Calculated properties

LDA gives Zr2CN4 [P-3m1, no. 164] an elastic constant C13 of 124.2 GPa, an elastic constant C33 of 341.1 GPa, an elastic constant C44 of 10.51 GPa, a νH of 0.419, a polycrystalline P-wave velocity of 6.693 km/s and a polycrystalline shear wave velocity of 2.493 km/s.
PET-OMAD-S (machine-learned potential) predicts that PbCaSSe [R3m, no. 160] (remark: without LO-TO splitting) has a highest-frequency Γ mode without LO–TO splitting of 210 cm⁻¹.
r2SCAN gives Cd2Zn2S3Se [Pm] a lowest optical-branch frequency at the BZ center (negative for an imaginary mode) of 45.52 cm⁻¹, a mean clamped-ion dielectric constant of 5.653 and a long-wavelength refractive index n∞ averaged over polarisation directions of 2.378.
LDA predicts that NaCaBN2 [I-4m2] (remark: doubtful) has an orientationally averaged effective hole mass (harmonic average) of 3.608 m_0.
HSE06 gives Cu3Au-type SnPt3 (-0.5% biaxial strain parallel to (111)) a calculated band-gap energy of 0.0 eV.
PBEsol gives NaCdGaTe3 [Cm] an atomic volume of 34 Å3/atom.
HSE06 gives AlP [P-6m2] a N(E) within ~0.2 eV of EF of 0.234 states/eV per atom and a mean carrier speed at the Fermi energy of 14.06 10⁵ m/s.
PET-OMat-S (machine-learned potential) predicts that YHfGe [P4/nmm] (remark: without LO-TO splitting) has a highest-frequency Γ mode without LO–TO splitting of 178 cm⁻¹.